compound  system  method  remark  Al 2p3/2 core-level shift with respect to the substrate line [eV]
amorphous Al2O3 with 7.2 OH per nm²  surface Al atom (bonded to 4 O, and to C of the adsorbate; 1.7 Å below the adsorbate-free surface's top heavy atom) beside intact adsorbed 1,3-dimethylimidazol-2-ylidene, coverage 0.90 per nm²  HSE06 ΔSCF on r2SCAN+rVV10 geometries  one small patch, and a learned potential made the glass; the surface is metastable, as it has a lower form  0.41